First-principles data

formula; space group; functional; result
Mg3Pb3Se2Te4; P3m1, No. 156; HSE12s; calculated direct gap E_g,dir 1.228 eV
PdNiPtSi2; Pmc2_1, No. 26; r2SCAN meta-GGA; longest Si bond length in the first coordination shell 2.904 angstrom